- ZnO:Li (layered hexagonal, planarity enforced, Li = 4.17% of cations, compensating V_O = 2.08% of O sites), stress-free, one quasi-random Zn46Li2O47 cell: r2SCAN+rVV10 effective coordination number around Zn 4.4, mean bond distance of Zn to its bonded neighbours 2.020 Å, effective coordination number around Li 3.8, mean bond distance of Li to its bonded neighbours 2.002 Å, effective coordination number around O 4.5, mean bond distance of O to its bonded neighbours 2.020 Å
- rock-salt ZnO co-doped with 16.7 at.% Li and 16.7 at.% Al (cation basis), stress-free, one quasi-random Zn32Li8Al8O48 cell: r2SCAN+rVV10 effective coordination number around Zn 5.7, mean bond distance of Zn to its bonded neighbours 2.103 Å, effective coordination number around Al 5.9, mean bond distance of Al to its bonded neighbours 1.938 Å, effective coordination number around Li 5.7, mean bond distance of Li to its bonded neighbours 2.125 Å